* tetragonal TiWN (space group P4/nmm, No. 129): SevenNet-l3i5 (machine-learned potential) lowest optical phonon frequency at Γ (imaginary shown as negative) 89.13 cm-1
* tetragonal LaSnO (space group P4/nmm, No. 129): r²SCAN bulk modulus K 66 GPa
* Mn2Fe3Pd2Ni3 (space group P4/mmm), on the lattice of Mn2Fe3Co2Ni3: GGA-PBEsol total magnetic moment per atom 1.13 Bohr magnetons per atom
* ScPd4ZnGa2 (space group P4/mmm), P4/mmm order with 67% unlike pairs: r²SCAN D(E) averaged from about 0.4 eV below to about 0.4 eV above E$_{F}$ 0.394 states/eV per atom, configurational energy relative to the ordered P4/mmm structure containing 100% unlike pairs 4.247 meV per atom
* orthorhombic Sc$_{2}$Se$_{3}$ (space group Fddd, No. 70), -1.5% axial strain in the [001] direction: LDA directionally averaged hole effective mass (harmonic mean) 0.288 m_e
* Co2Pd6Ni (space group Fmmm), +1.5% biaxial strain in the (001) plane, other dimensions held: r²SCAN nearest-neighbor distance averaged over all atoms 2.629 Å, shortest Pd–neighbor distance in the first coordination shell 2.624 Å, longest Pd–neighbour distance in the first coordination sphere 2.872 Å
* cubic Mn3Ga (space group Fm-3m), +2% biaxial strain in the (111) plane: PBEsol+DMFT largest lasting magnetic moment of any d shell in the paramagnetic regime 2.403 μB, highest instantaneous on-site magnetic moment of the d electrons 2.892 μB
* cubic LiAlC$_{4}$N$_{4}$ (space group P$\bar{4}$3m, No. 215): HSE calculated band gap 7.67 eV